First-principles data

We ran r2SCAN+D3(BJ) on ZrTeHI (R3m) and found that its lattice constant a is 3.765 Å, its lattice constant c is 22.42 Å, its density is 6.276 g/cm³ and its mean distance to the nearest neighbour is 2.557 Å.
When ZnGeSe2 (P3m1) is calculated with r2SCAN+rVV10, the lattice constant a is 3.958 Å, the lattice constant c is 6.828 Å, the density is 5.306 g/cm³ and the mean distance to the nearest neighbour is 2.499 Å.
When rubidium chromium selenide (RbCrSe₂) (R3m) is calculated with HSE06 hybrid DFT, the lattice constant a is 3.851 Å, the lattice constant c is 23.25 Å, the density is 4.928 g/cm³, the mean distance to the nearest neighbour is 2.781 Å and the mean distance from Se to its 3 nearest neighbours is 2.589 Å.
We ran r2SCAN meta-GGA on GaAlB₃N₅ (R3m) (pressurized to 5 GPa) and found that its lattice constant a is 2.791 Å, its lattice constant c is 34.39 Å, its density is 4.277 g/cm³, its mean distance to the nearest neighbour is 1.616 Å, its shortest distance from N to its first shell of neighbours is 1.497 Å and its longest distance from N to its first shell of neighbours is 1.888 Å.